Calculated properties

crystal; system; theory; remark; equilibrium defect charge state at the electrode's Fermi level [e]; defect-induced gain in Bader electrons of the electrode; shortest bond length of the H atom, to Hf [angstrom]; atoms-in-molecules (AIM) net charge on the hydrogen atom [e]
H in place of O in the a-HfO2 stack between TiN(001) electrodes, with an added 5.2 O/nm²; interface 1, a-HfO2 side, 9.5 Å from the electrode's surface plane, site bonded to 4 Hf, 8.6×10¹³ /cm²; HSE06; one site in one model; 1; 0.40; 2.11; -0.65